First-principles data

We ran Boltzmann equation in r2SCAN on ZnGa2SnP4 (I-42m, tetragonal) (temperature: 500) and found that its mean lattice thermal conductivity at 500 K by the Boltzmann equation in r2SCAN is 26.86 W/(m K), its lattice thermal conductivity in its worst direction at 500 K by the Boltzmann equation in r2SCAN is 26.06 W/(m K), its ratio of the best direction's lattice thermal conductivity to the worst's at 500 K by the Boltzmann equation in r2SCAN is 1.05, its mean width of the phonons, as a share of their frequency, at 500 K by the Boltzmann equation in r2SCAN is 0.82 % and its share of the lattice thermal conductivity that is tunnelling between modes at 500 K by the Boltzmann equation in r2SCAN is 0.42 %. We ran Boltzmann equation in r2SCAN+rVV10 on ZnBe3Se4 (P-43m, cubic) (temperature: 500) and found that its mean lattice thermal conductivity at 500 K by the Boltzmann equation in r2SCAN is 15.94 W/(m K), its lattice thermal conductivity in its worst direction at 500 K by the Boltzmann equation in r2SCAN is 15.94 W/(m K), its ratio of the best direction's lattice thermal conductivity to the worst's at 500 K by the Boltzmann equation in r2SCAN is 1.00, its mean width of the phonons, as a share of their frequency, at 500 K by the Boltzmann equation in r2SCAN is 1.02 % and its share of the lattice thermal conductivity that is tunnelling between modes at 500 K by the Boltzmann equation in r2SCAN is 1.16 %. When Al4GeSiAs4 (R3m) (temperature: 500) is calculated with Boltzmann equation in r2SCAN, the mean lattice thermal conductivity at 500 K by the Boltzmann equation in r2SCAN is 39.52 W/(m K), the lattice thermal conductivity in its worst direction at 500 K by the Boltzmann equation in r2SCAN is 31.77 W/(m K), the ratio of the best direction's lattice thermal conductivity to the worst's at 500 K by the Boltzmann equation in r2SCAN is 1.37 and the mean width of the phonons, as a share of their frequency, at 500 K by the Boltzmann equation in r2SCAN is 0.51 %.